DFT results

r²SCAN+rVV10 gives a vacuum-separated HfO2 (101) slab containing 8 cation planes and constructed from the non-centrosymmetric orthorhombic structure (space group Pca2_1) (peroxide-type oxygen adsorption on both sides, 3 O per side per 36 Å² cell, polar c-axis) (remark: not checked against measurements; it may have no barrier to the lower form; only metastable) a spacing between cation layers 7 and 8 (counted from the polarization's positive face) of 1.771 Å.

HSE06 gives In(Si) in diamond cubic Si (Fd-3m) (remark: may be too deep; not checked against measurements) a transition level above valence band (0/-1) of 0.33 eV and a transition level below conduction band (0/-1) of 0.81 eV. As measured, Si (Fd-3m) has a defect level above the valence band of 0.16 eV (for In, 300 K, acceptor). As measured, Si (diamond, Fd-3m) has a defect level above the valence band of 0.16 eV (for In, acceptor).

PBEsol gives Ga on W's site at the 1/2⟨111⟩ edge dislocation in W (Im-3m) (Burgers vector 1/2⟨111⟩, line along ⟨112⟩, glide plane (110), one defect per 7.7 Å of line) a distance from Ga to its nearest atom (at the core) of 2.49 Å, a Löwdin charge of Ga (at the core) of -0.81 e, a distance of its best site from the core's centre of 0.9 Å and an excess Voronoi volume of its best site in the clean core of -2.8 %.

rev-vdW-DF2 predicts that Mo(HCl)(NH2)Cl3 adsorbed on Mo/N-terminated β-Mo2N(001) (remark: this method missed its lab check) has a formation energy (against Mo(s), HCl(g), NH3(g) and H2(g)) of -6.33 eV.